Simulation summary

Calculations on regular network Si-O bond near the interface of a-SiO₂ with an a-Y₂O₃ overlayer (0.7 Å into the amorphous SiO2 from interface 1, total charge 0, reaction: among the atoms of Si-O + a free H atom, a step that breaks Y-O, Y-O and Si-O and forms Y-O, Y-O, Y-O and O-H) with r2SCAN+rVV10 (remark: one path at one site in one model; a more direct path may be much lower; an end point may not be fully relaxed; may include a change elsewhere in the stack; not checked against measurements) yield a forward activation energy of 1.04 eV and a reverse barrier of 1.53 eV.
Calculations on the silyl-transfer reaction WO₂Cl₂ + SiH₂Cl₂ → WO₂(SiHCl₂)Cl + HCl in the gas phase with PBE0-D3(BJ)//ωB97X-D3(BJ) (remark: not checked against measurements) yield a ΔH_r(T = 298 K) of 114.1 kJ mol⁻¹.
Calculations on an unsupported (101) thin film of I41/amd anatase TiO₂ with a thickness of 6 metal-atom layers (unpassivated slab, 2×1 in-plane supercell, 1 Ge in place of Ti per 39 Å², dopants in the second cation plane) with r2SCAN on r2SCAN+rVV10 geometries (remark: the same calculation in r2SCAN+rVV10 missed its lab check) yield an energy change on moving Ge from the film's middle to the site, negative if favorable of -0.031 eV per Ge.
With ωB97M-V/SMD//B3LYP-D4, we obtain for the first transition state in the aqueous oxidation of the Si-H bond of SiH(GeH3)2-H (a cluster model of SiGe) by H2O2 with NH3 (3 further explicit waters, etchant at 1 mol/L, its parts already together, multistep oxidation; at this point: Si-O forms and H transfer) a Wiberg bond order between the central Si and the leaving H of 0.94, a q_IAO(central Si) of 0.37 e, an intrinsic atomic orbital (IAO) charge of the departing hydrogen of -0.14 e and a WBI of the forming Si–O bond of 0.17.
Calculations on an In atom (bonded to 6 O; 3.52 Å from the defect) at interstitial H (charge -1; as H on metal; nearest metals Zn at 1.7 Å, Zn at 1.7 Å, Zn at 2.1 Å, In at 3.4 Å and Zn at 3.5 Å) in amorphous In-Zn oxide (In:Zn = 1:1) with r²SCAN (remark: not checked against measurements; a learned potential made the glass; usually not the lowest form at this charge; includes a lasting rearrangement of the glass; without the cell's charged background, about 0.2 eV higher per unit of positive charge; with the core hole its sign may differ) yield an initial-state indium 1s core-electron binding energy minus its mean value in the film without defects of 0.10 eV and an initial-state indium 1s core-electron binding energy minus that of the same atom without the defect of 0.20 eV.
With optB88-vdW on rev-vdW-DF2 geometries, we obtain for an ordered monolayer of the phosphonic acid C4H11O3P (R-PO(OH)2 → RPO3H* + ½ H2, R = butyl) on bare CoSi2(111), ending in a Si-Co-Si trilayer (remark: not checked against measurements; a small difference, which magnifies errors; at one density or more, a packing that reacted further is lower, so the layer may not last; at one density or more, a proton has passed between the heads, so the equation gives their average form; at one density or more, includes a rearrangement of the surface) a differential reaction energy per molecule from 3.28 to 4.10 molecules/nm² (negative = favorable) of -3.0 eV.
With HISS, we obtain for a zirconium substitutional on aluminum in alpha-Al₂O₃ (total magnetic moment 1 μB for q = 0 and 2 μB for q = -1) (remark: this method missed its lab check) a (0/-1) thermodynamic transition level above the valence band edge of 8.08 eV and a (0/-1) thermodynamic transition level below the conduction band edge of 1.37 eV.
With r²SCAN, we obtain for F on N's site at the threading mixed (a+c) dislocation in GaN in P63mc (Burgers vector 1/3⟨11-23⟩, line along [0001], glide plane (1-100), lowest core structure found, one defect per 10.4 Å of line) (remark: this method missed its lab check in Si; may not be converged with the cell's size; the clean core glided as it trapped holes) a defect–dislocation interaction energy, attraction counted as positive, Fermi energy 0.5 eV above the valence band edge of 2.57 eV and a defect–dislocation interaction energy, attraction counted as positive, Fermi energy 1.99 eV above the valence band edge of 3.98 eV.
Calculations on a free-standing (001) film of 3 cation layers cut from polar orthorhombic (Pca21) Hf0.5Zr0.5O2 (polar axis c, Hf and Zr in alternate planes, 1×2 cell, with 1 × (O²⁻ added on the positive face and O²⁻ taken off on the negative face) per 53 Å² cell) with r2SCAN+rVV10 (remark: not checked against measurements; the bare film is only metastable; it may have no barrier to the lower form; only metastable) yield a reaction energy per pair of charges placed on the surfaces, relative to the clean slab (negative if favourable) of -1.963 eV and a Δ(E_vac − E_VBM) relative to the bare film (bulk VBM, mean of the two faces) of 0.62 eV.
Calculations on the aqueous conversion of [Ce(C3H6NO2)(H2O)6]²⁺ (distorted dodecahedral, doublet, ligand bound by 2 carboxyl O) to [Ce(C3H6NO2)(H2O)7]²⁺ (capped square antiprismatic, doublet, ligand bound by 2 carboxyl O) (balanced by liquid water; ligand, in any protonation state: β-alaninate) with r2SCAN-D4/SMD//B3LYP-D4 with no outer waters (remark: not checked against measurements; Ce's f orbital was held fixed, which can move it by several kJ/mol) yield a standard Gibbs free energy change at 25 °C of -0.2 kJ mol⁻¹.
With LAK on r2SCAN geometries, we obtain for a Ga atom (bonded to 4 O; 3.63 Å from the defect) at an O vacancy (charge 0; the missing O was bonded to 3 Ga; nearest metals Ga at 1.5 Å, Ga at 1.7 Å, Ga at 2.5 Å, Ga at 3.3 Å and Ga at 3.5 Å) in amorphous In-Ga-Zn-O (In:Ga:Zn = 1:4:1) (remark: such values missed their lab check; a learned potential made the glass) a ⁷¹Ga NMR quadrupolar coupling parameter C_Q of 11.2 MHz.
Calculations on an O atom (bonded to 1 In, 1 Ga and 1 Zn; 3.28 Å from the defect) at an O vacancy holding one H (charge -1; as H on metal; the missing O was bonded to 2 In, 1 Ga and 1 Zn; nearest metals Ga at 1.8 Å, In at 2.1 Å, In at 2.2 Å, Zn at 2.2 Å and In at 3.5 Å) in amorphous In-Ga-Zn-O (In:Ga:Zn = 5:1:3) with r²SCAN (remark: such values missed their lab check; a learned potential made the glass; it may ionize in a larger cell; metals trap two of the electrons, and in HSE06 such forms are almost never as stable as charge +1) yield a ¹⁷O quadrupole coupling C_Q (eQV_zz/h) of 4.52 MHz and a η_Q of 0.22.
Calculations on the reaction C3H8(g) → CH(CH3)2* + H* (dissociative adsorption; CH(CH3)2 goes to the Al atom and H to the N atom) at two bonded surface atoms (bare Al and bare N) on adsorbate-free AlN(112̄0) (cell area 1.07 nm²) with HSE06-D3(BJ)//r2SCAN+rVV10 (remark: r2SCAN+rVV10 missed its lab check on barriers) yield an E(TS) − E(adsorbed reactants) of 1.50 eV, a TS energy relative to isolated reactants of 0.85 eV, a reverse barrier of 1.57 eV and an overall barrier height, max(E_j − E_i) over all states i and later states j of 1.50 eV.
With HSE06 on r2SCAN+rVV10 geometries, we obtain for o-Hf₀.₇₅Zr₀.₂₅O₂ (Pca2₁, polar) with 6.25% of O sites vacant and uncompensated (0 GPa, one Hf₂₄Zr₈O₆₀ quasirandom supercell, spatially uniform +P to −P switching, tetragonal pathway) a theoretical bandgap (at the transition state) of 1.06 eV.
With r²SCAN, we obtain for InGaZnO₄:B (R3m, 25% substitution on the Zn site, [B] = 3.1×10²¹ cm⁻³) (crystalline, Ga and Zn in distinct layers, ordered neutral dopants, lattice constants fixed at pristine r2SCAN values, dopant site symmetry m, SOC neglected) (remark: not checked against measurements; the host is distorted throughout the cell; another form is close in energy, and other methods may prefer it) a Fermi level relative to the conduction band minimum of 1.894 eV.
Calculations on the aqueous cleavage of the Ge-Si bond of Ge(SiH3)(OH)2-SiH3 (a cluster model of SiGe) by HF (4 further explicit waters, etchant at 1 mol/L, direct path with no adduct) with ωB97M-V/C-PCM//B3LYP-D4 (remark: this method missed its lab check) yield a G(reactant complex) − G(separated reactants) at 25 °C of 19.4 kJ mol⁻¹, a Gibbs free energy of the first transition state (Ge-F bond formation and Ge-Si bond cleavage) relative to the separated reactants at 25 °C of 155.0 kJ mol⁻¹, a relative free energy of the post-cleavage intermediate carrying a new group on its center (25 °C, sum of isolated reactants set to zero) of 153.4 kJ mol⁻¹, a ΔG(TS2, 2 H transfers) vs. separated reactants at 25 °C of 151.5 kJ mol⁻¹ and a G(product complex) − G(separated reactants) at 25 °C of -22.3 kJ mol⁻¹.
Calculations on one impact of a neutral 50 eV Ar atom on single free layer of graphene (0° incidence along the surface normal, b = 0.76 Å and b = 0.86 Å for two top-layer C atoms, T_s = 0 K, when the projectile feels the largest force) with r²SCAN (remark: not checked against measurements; one trajectory, not a mean) yield a potential energy change ΔE_pot from the resting slab and far-off projectile of 22.36 eV.
With r2SCAN on HSE06 geometries, we obtain for an aluminum substitutional on germanium next to a gallium substitutional on germanium in argutite (GeO₂) (charge -1, spin 1/2, about Cs symmetry, nucleus: Ge with 6 O at 1.83 to 1.95 Å, 1.95 Å from the atom with the most spin) (remark: the isotropic part lacks core polarization) an a_iso(⁷³Ge) of 8.83 MHz and a ⁷³Ge dipolar hyperfine constant T (A∥ = a_iso + 2T) of 0.28 MHz.
With HISS, we obtain for oxygen vacancy near the a-La₂O₃/a-HfO₂ interface (distance to interface 1 = 2.3 Å, in a-La₂O₃, La coordination number 4) (remark: one site in one model; includes a wider rearrangement of the stack; a lower structure may be missing; the same calculation in HSE06 missed its lab check) a (+2/0) charge transition level above the a-La₂O₃ VBM of 4.33 eV.
Calculations on a bromine substitutional on arsenic in tetragonal ordered AlSb₀.₅As₀.₅ in P4̄m2, #115 (chemically ordered alloy, elemental reservoirs (Δμ_i = 0 for all species)) with HSE06 (remark: not checked against measurements) yield an energy of defect formation with the Fermi level at the gap centre of 1.33 eV, a stable charge state q at midgap E_F of 2 e, a formation energy (charge +2, Fermi level at VBM) of -0.01 eV and a formation energy (charge +1, Fermi level at VBM) of 1.12 eV.
With optB88-vdW//rev-vdW-DF2, we obtain for SiH3SiHSiH3 adsorbed on Si-terminated IrSi(011) (axes b < a < c) precovered with 4.4 PF3 per nm² (supercell area of 1.57 nm²) (remark: the same calculation in rev-vdW-DF2 missed its lab check on clean surfaces; an adsorbate has partly split; an adsorbed state may be short-lived) a shift in adsorption energy vs. the clean surface (positive if weaker) of 1.35 eV.
With r2SCAN-D4/SMD//B3LYP-D4, we obtain for the reaction of the F⁻ anion with GeH₂(SiH₃)–SiH₃ (model compound for SiGe) that cleaves the Ge–Si linkage in water (no further explicit solvent waters, etchant at 1 M, direct pathway, no adduct) (remark: this method missed its lab check; rough, as its top isn't a saddle; with so few waters the barrier may be far off; ωB97M-V's barriers for Ge and SiGe are far above those from measured etch rates) a Gibbs free energy barrier at 25 °C (largest rise from the reactants or any preceding minimum) of 96.5 kJ mol⁻¹ and a log10 of the pseudo-first-order Eyring rate constant per bond in s⁻¹ at 25 °C and 1 mol/L etchant of -4.1.
Calculations on the band of the antisymmetric deformation of SiH3 bonded to C (2 modes per cell) at the reacting site after the step Si2H6(g) → SiH3* + SiH3* (at the two atoms of one dimer (bare Si and bare C)) on otherwise H-terminated Si(001)-2×1 (2.4 nm² surface cell) with PBEsol (remark: not checked against measurements; the product may have lower forms; rough, from few k-points) yield an infrared band strength per cell, summed over the two in-plane axes of 120 km/mol.
Calculations on Ni/Ru(0001) (single adatom, 3% biaxial compression) with transition-state theory on PBEsol with r2SCAN+rVV10's prefactor (remark: not checked against measurements) yield a jump rate per path along the easiest diffusion direction at 25 °C of 1.3e+09 s⁻¹, a jump rate per path along the easiest diffusion direction at 100 °C of 6.6e+09 s⁻¹, a jump rate per path along the easiest diffusion direction at 250 °C of 4.1e+10 s⁻¹ and a jump rate per path along the easiest diffusion direction at 400 °C of 1.1e+11 s⁻¹.
Calculations on Si,C-codoped wurtzite Al₀.₆₇Sc₀.₃₃N with 2.08% of the cation sites occupied by Si and 2.08% of the anion sites by C (zero stress, single Al₃₁Sc₁₆SiCN₄₇ SQS, lowest-energy unconstrained switching path found, 48 f.u. reversed) with HSE06 on r2SCAN+rVV10 geometries (remark: not checked against measurements) yield a ferroelectric switching energy barrier of 54.5 meV per formula unit.
Calculations on a silicon vacancy defect next to a fluorine interstitial in 4H-CSi (global-minimum configuration found for each charge state) with HSE06 (remark: the spin is unsure; not checked against measurements) yield a hydrostatic strain-induced shift in formation energy for charge state q = -1 at ΔV/V = -1.5%, with E_F at the valence band maximum of 153 meV, a hydrostatic strain-induced shift in formation energy for charge state q = -1 at ΔV/V = +1.5%, with E_F at the valence band maximum of -158 meV, a change in defect formation energy at -2% biaxial strain in the (001) plane for charge state -1, with the Fermi level at the VBM of 288 meV, a change in defect formation energy at +2% biaxial strain in the (001) plane for charge state -1, with the Fermi level at the VBM of -546 meV, a ΔE_form (-1% strain, uniaxial stress ∥ [100], q = -1, E_F at VBM, most stable orientation) of -25 meV and a ΔE_form (+1% strain, uniaxial stress ∥ [100], q = -1, E_F at VBM, most stable orientation) of -142 meV.
With DD-RSH-CAM, we obtain for a scandium substitutional on beryllium in bromellite (BeO) (remark: this method missed its lab check) a max. stable charge state q of 1 e and a lower end of the stable charge-state range of -5 e.
With r²SCAN, we obtain for TiAl in P4/mmm (L10 structure, in uniaxial strain normal to (100), lateral lattice held) (remark: run without spin, though a magnetic state lies lower at the highest stress; past the first instability in r2SCAN) an in-plane normal stress in the [010] direction at the highest stress (tensile positive, compressive negative) of 10.6 GPa, an in-plane normal stress perpendicular to [010] at maximum stress (tension positive) of 11.6 GPa, a shortest interatomic distance d(Ti–Ti) at the highest stress for pairs that were neighbours before straining of 3.21 Å, a d_max(Ti–Ti) at peak stress over the neighbour pairs of the undeformed lattice of 3.21 Å, a shortest interatomic distance d(Al–Al) at the highest stress for pairs that were neighbours before straining of 3.21 Å and a d_max(Al–Al) at peak stress over the neighbour pairs of the undeformed lattice of 3.21 Å.
With r2SCAN on HSE06 geometries, we obtain for a fluorine substitutional on oxygen next to an yttrium substitutional on hafnium in tetragonal HfO₄Si in I4₁/amd, #141 (charge -1, spin 1/2, about Cs symmetry, nucleus: Hf with 7 O at 2.10 to 2.23 Å and 1 F at 2.34 Å, 3.3 Å from the atom with the most spin) (remark: this charge is never the stable one) a spin density integrated over the atom's Voronoi cell of 0.018 electrons.
Calculations on antipolar orthorhombic (Pbca) Hf0.5Zr0.5O2 (clamped to the polar phase's (011) plane at 0% biaxial strain, in its own lowest orientation, one quasi-random Hf16Zr16O64 cell) with r2SCAN+rVV10 yield an ECN of Hf of 6.9, an average bond length of Hf of 2.138 Å, an ECN of Zr of 6.8, an average bond length of Zr of 2.150 Å, an ECN of O of 3.5 and an average bond length of O of 2.141 Å.
Calculations on the reaction O-SiH3* + MeNH2 → O-SiH2(NHMe)* + H2 (co-reactant's ligand exchange; following O-H* + SiH3(NiPr2) → O-SiH3* + HNiPr2; the grafted Si is bonded to one O of the surface) on α-cristobalite SiO₂(101) surface with 4.9 single silanol groups/nm² (cell area 1.63 nm²) with r2SCAN+rVV10 yield an ε_HOMO of the product slab relative to the vacuum level after removal of any volatile product of -6.62 eV, a post-reaction slab LUMO (vs. vacuum, any volatile product removed) of -1.17 eV and a net change over the step in the simulation cell's out-of-plane dipole (positive outwards, initial surface to final surface, any gas-phase product removed) of 0.38 e Å.
Calculations on an O atom (bonded to 2 Ga and 1 Zn; 3.02 Å from the defect) at an O vacancy holding one H (charge -1; as H on metal; the missing O was bonded to 1 In, 1 Ga and 1 Zn; nearest metals Ga at 1.8 Å, Zn at 2.1 Å, In at 2.6 Å, Zn at 3.0 Å and Ga at 3.2 Å) in amorphous In-Ga-Zn oxide (In:Ga:Zn = 1:2:1) with HSE06 on r2SCAN geometries (remark: such values missed their lab check; a learned potential made the glass; it may ionize in a larger cell; metals trap two of the electrons, and in HSE06 such forms are almost never as stable as charge +1) yield a ¹⁷O quadrupole coupling C_Q (eQV_zz/h) of -4.86 MHz.